crystal & symmetry & system & theory & result \\
\hline
ZnAl6SnN8 & Pm & - & PBEsol+D3(BJ) & calculated direct gap E_g,dir 2.199 eV \\
InAl2AsSb2 & Cm & on the lattice of GaAl2AsSb2 & DFT (PBEsol) & incompressibility 72 GPa \\